Simulation summary

Q: What does optB88-vdW//rev-vdW-DF2 give for the reaction Ru(Me-amd)(CO)2* → Ru(Me-amd)(CO)* + CO* on Ru/Si-terminated CsCl-type RuSi(110) (Me-amd: N,N'-dimethylacetamidinate) (remark: the same calculation in rev-vdW-DF2 missed its lab check)?
A: The barrier height from the adsorbed reactant to the transition state is 0.78 eV.

Task: estimate the optB88-vdW//rev-vdW-DF2 result for the dissociation of adsorbed CH₃CH into adsorbed CH₃C and H on the Co/Si-terminated CoSi(100) surface (remark: the same calculation in rev-vdW-DF2 missed its lab check).
Answer: barrier height from the adsorbed reactant to the transition state 0.68 eV

Q: What does optB88-vdW//rev-vdW-DF2 give for the H-transfer step from adsorbed CH₂CH to the Cu(111) surface, CH₂CH* → C₂H₂* + H* (remark: the same calculation in rev-vdW-DF2 missed its lab check)?
A: The barrier height from the adsorbed reactant to the transition state is 0.96 eV.

Q: What does optB88-vdW//rev-vdW-DF2 give for breakdown of HCOOH* into HCO* and OH* on an Mo(110) surface carrying a preadsorbed Br layer of 5.3 atoms per nm² (simulation cell of 1.12 nm² in the surface plane) (remark: the same calculation in rev-vdW-DF2 missed its lab check on clean surfaces' barriers; the layer rearranges into a higher form than its reference, and a lower one may exist)?
A: The barrier height from the adsorbed reactant to the transition state is 0.26 eV, the reverse reaction barrier with respect to separately adsorbed products is 1.64 eV and the change in apparent activation energy relative to the clean surface, both measured from the gas phase is 0.72 eV.

Q: What does optB88-vdW//rev-vdW-DF2 give for CH₃ transfer from adsorbed Al(Me-amd)(CH₃) to the Al/Co-terminated CoAl(110) surface to form adsorbed Al(Me-amd) (Me-amd: N,N'-dimethylacetamidinate) (remark: the same calculation in rev-vdW-DF2 missed its lab check)?
A: The barrier height from the adsorbed reactant to the transition state is 0.23 eV.

Task: estimate the r2SCAN+rVV10//rev-vdW-DF2 result for the reaction Hhfac* → hfac* + H* on Ir(111) (Hhfac: hexafluoroacetylacetone (enol), hfac: hexafluoroacetylacetonate) (remark: the same calculation in rev-vdW-DF2 missed its lab check).
Answer: barrier height from the adsorbed reactant to the transition state 0.82 eV and transition-state level on the energy profile, with the gas-phase reactant as zero -1.56 eV

Task: estimate the r2SCAN+rVV10//rev-vdW-DF2 result for the formation of Si* and Me-amd* from SiN(C(CH₃)(NCH₃))(CH₃)* on the (0001) facet of Ru (Me-amd: N,N'-dimethylacetamidinate) (remark: the same calculation in rev-vdW-DF2 missed its lab check).
Answer: barrier height from the adsorbed reactant to the transition state 0.42 eV

Task: estimate the rev-vdW-DF2 result for the reaction TiCl4* → TiCl3* + Cl* on Si/Ti-terminated C54-TiSi2(131) (axes a < b < c) (remark: this method missed its lab check; the saddle has no imaginary mode on a rigid slab; it probably has a faster way to split).
Answer: barrier height from the adsorbed reactant to the transition state 0.14 eV and transition-state level on the energy profile, with the gas-phase reactant as zero -3.15 eV

Task: estimate the r2SCAN+rVV10//rev-vdW-DF2 result for CNH* dissociation into NH* and C* on the Si-terminated CoSi₂(111) surface (remark: the same calculation in rev-vdW-DF2 missed its lab check; the surface itself rearranges).
Answer: barrier height from the adsorbed reactant to the transition state 1.65 eV

Q: What does rev-vdW-DF2 give for the H-transfer step from adsorbed Rh(CH₂CHCHCH₂) to the Rh(111) surface, Rh(CH₂CHCHCH₂)* → Rh(CH₂CHCCH₂)* + H* (remark: this method missed its lab check)?
A: The barrier height from the adsorbed reactant to the transition state is 0.59 eV.

Q: What does rev-vdW-DF2 give for the reaction AlH3F* → AlH3* + F* on W(110) (remark: this method missed its lab check)?
A: The barrier height from the adsorbed reactant to the transition state is 1.08 eV.

Q: What does r2SCAN+rVV10//rev-vdW-DF2 give for Mo(NH₂)I* → Mo(NH₂)* + I* on the Mo/N-terminated β-Mo₂N(001) surface (remark: the same calculation in rev-vdW-DF2 missed its lab check; the program warned about an electronic state)?
A: The barrier height from the adsorbed reactant to the transition state is 0.31 eV.

Task: estimate the optB88-vdW//rev-vdW-DF2 result for the elementary step CH₃NH* + * → CH₃* + NH* on Si-terminated Mo₅Si₃(110) (remark: the same calculation in rev-vdW-DF2 missed its lab check).
Answer: barrier height from the adsorbed reactant to the transition state 2.41 eV

Task: estimate the optB88-vdW//rev-vdW-DF2 result for the reaction chain-C6* → CCCCC* + C* on Si-terminated PtSi(011) (axes b < a < c) (chain-C6: a chain of bare carbon atoms) (remark: the same calculation in rev-vdW-DF2 missed its lab check).
Answer: barrier height from the adsorbed reactant to the transition state 2.68 eV

Q: What does optB88-vdW//rev-vdW-DF2 give for the elementary step RuCl(CO)₃* + * → RuCl(CO)₂* + CO* on Al-terminated RuAl(100) (remark: the same calculation in rev-vdW-DF2 missed its lab check; the saddle has no imaginary mode on a rigid slab)?
A: The barrier height from the adsorbed reactant to the transition state is 0.53 eV.

Q: What does r2SCAN+rVV10//rev-vdW-DF2 give for the reaction CH2OH* → CH2* + OH* on Si-terminated NbSi2(10-12) (remark: the same calculation in rev-vdW-DF2 missed its lab check)?
A: The barrier height from the adsorbed reactant to the transition state is 0.77 eV.

Q: What does r2SCAN+rVV10//rev-vdW-DF2 give for the fragmentation of adsorbed SiFN(CH₃)₂ into N(CH₃)₂ and SiF adspecies on Si-terminated t-WSi₂(112) (remark: the same calculation in rev-vdW-DF2 missed its lab check; the surface itself rearranges)?
A: The barrier height from the adsorbed reactant to the transition state is 0.13 eV.

Q: What does RPBE//rev-vdW-DF2 give for the dissociation of adsorbed Ti(NH₃)Cl into adsorbed Ti(NH₂)Cl and H on the N/Ti-terminated TiN(100) surface?
A: The barrier height from the adsorbed reactant to the transition state is 0.65 eV.

Q: What does RPBE//rev-vdW-DF2 give for CH₂_ad → CH_ad + H_ad on Al-terminated γ-TiAl (110)?
A: The barrier height from the adsorbed reactant to the transition state is 0.50 eV.

Task: estimate the RPBE//rev-vdW-DF2 result for cleavage of the bond between Al and N(CH₃)₂ in CpAl(N(CH₃)₂)2* yielding CpAl(N(CH₃)₂)* + N(CH₃)₂* on the Al/Ir-terminated IrAl(110) slab.
Answer: barrier height from the adsorbed reactant to the transition state 1.09 eV and transition-state level on the energy profile, with the gas-phase reactant as zero -0.19 eV

Task: estimate the optB88-vdW//rev-vdW-DF2 result for the reaction cyclo[CH2CH2CH2CH2CH]* → cyclo[CH2CH2CH2CHCH]* + H* on Si-terminated hexagonal MoSi2(10-11) (remark: the same calculation in rev-vdW-DF2 missed its lab check).
Answer: barrier height from the adsorbed reactant to the transition state 1.42 eV

Q: What does RPBE//rev-vdW-DF2 give for the reaction CH₂NCH(a) → CH₂NC(a) + H(a) on IrSi(011), Si termination, b < a < c axis convention?
A: The barrier height from the adsorbed reactant to the transition state is 0.77 eV.

Task: estimate the r2SCAN+rVV10//rev-vdW-DF2 result for loss of hydrogen to the surface, cyclo[C(CH₂CH₃)(SiH₂)CHCHCHCH]* → cyclo[C(CH₂CH₃)(SiH)CHCHCHCH]* + H*, on Ni-terminated δ-Ni₂Si(100) (axes b < a < c) (remark: the same calculation in rev-vdW-DF2 missed its lab check).
Answer: barrier height from the adsorbed reactant to the transition state 0.18 eV

Task: estimate the optB88-vdW//rev-vdW-DF2 result for cleavage of the bond between Al and CH₃CH(CH₂)CH₃ in CpAl(CH₃CH(CH₂)CH₃)2* yielding CpAl(CH₃CH(CH₂)CH₃)* + CH₃CH(CH₂)CH₃* on the Al/Sc-terminated Al₃Sc(111) slab (remark: the same calculation in rev-vdW-DF2 missed its lab check).
Answer: barrier height from the adsorbed reactant to the transition state 0.54 eV and transition-state level on the energy profile, with the gas-phase reactant as zero -1.13 eV

Task: estimate the rev-vdW-DF2 result for the dissociation of adsorbed Hf(NH₃)Cl₂ into adsorbed Hf(NH₂)Cl₂ and H on the Hf/N-terminated HfN(100) surface (remark: this method missed its lab check; the program warned about an electronic state; the barrier may be too low, as DFT didn't follow the whole path).
Answer: barrier height from the adsorbed reactant to the transition state 0.63 eV

Q: What does RPBE//rev-vdW-DF2 give for the reaction SiIN(C(CH3)(NCH3))(CH3)* → SiN(C(CH3)(NCH3))(CH3)* + I* on Si-terminated MnP-type RhSi(011) (axes b < a < c)?
A: The barrier height from the adsorbed reactant to the transition state is 0.17 eV.